DFT results

| Formula | Space group | Theory | Remark | Specific surface energy [J/m²] |
|---|---|---|---|---|
| (11-1)-oriented Ag8In7ZrTe8Se8 surface | #5 | r²SCAN+rVV10 | perhaps lowered by a distortion | 0.36 |